Simulation summary

Within HSE, Pb substituting for Ga (next to 3 N) in Ga3Al3N2P4 (Pm) (1 in 6) is found to have a calculated widest gap near the Fermi level of 0.393 eV and a calculated gap between filled and empty levels of 0.000 eV.
Within HSE, the Fe_Ga defect (site 5 of 5) in ordered Sc0.125Ga0.625Al0.25N (Cm) (1-in-10 replacement) is found to have a calculated widest gap near the Fermi level of 3.140 eV, a calculated gap between filled and empty levels of 3.140 eV, a net spin moment of the cell of 5 μB and a largest spin moment on one atom of 3.907 μB.
Within DFT-LDA, Cs3SO4F (P-43m) is found to have a calculated widest gap near the Fermi level of 4.266 eV and a calculated gap between filled and empty levels of 4.266 eV.
The neutral V_Cd defect (site 4 of 6) in Cd6HgS3Te4 (R3m) (42 atoms per supercell) was studied in HSE, where its calculated widest gap near the Fermi level equals 0.514 eV and its calculated gap between filled and empty levels equals 0.000 eV.